First-principles data

amorphous InGaZnO4 of low density (4.75 g/cm³), O atom (bonded to 2 Ga and 1 Zn at 1.89 to 1.98 Å), defect-free, quenched sample 2 by r²SCAN (remark: such values missed their lab check; a learned potential made the glass) => C_Q(¹⁷O) -4.43 MHz, quadrupolar asymmetry parameter η<sub>Q</sub> 0.82